DFT results

NaSnAs (space group P3m1) by hybrid DFT (HSE06) (remark: without LO-TO splitting) -> top optical phonon 225 cm-1
ordered Ga0.25Al0.75As0.5P0.25Sb0.25 (space group Pm) by GFN1-xTB (tight binding) (remark: without LO-TO splitting) -> top optical phonon 406 cm-1
B7NAs6 (space group I-4m2) by PET-OMat-S (machine-learned potential) (remark: without LO-TO splitting) -> top optical phonon 785 cm-1
NbReMo2Se8 (space group Pmm2), (010)-plane biaxial strain: +3%, cell clamped out of plane by r²SCAN+rVV10 (remark: without LO-TO splitting) -> top optical phonon 312 cm-1
H2InCl5 (space group P1) by PET-OMAD-S+D3(BJ) (machine-learned potential) (remark: without LO-TO splitting) -> top optical phonon 2472 cm-1
La2CuAl (space group Pmm2) by PET-OMat-S (machine-learned potential) (remark: without LO-TO splitting) -> top optical phonon 239 cm-1
ordered Ti0.5Hf0.5Ga3 (space group P4/mmm) by PET-OMat-S (machine-learned potential) (remark: without LO-TO splitting) -> top optical phonon 215 cm-1
MgYScPt2 (space group I-4m2), (001)-plane biaxial strain: +1.5%, cell clamped out of plane by PET-OMat-S (machine-learned potential) (remark: without LO-TO splitting) -> top optical phonon 319 cm-1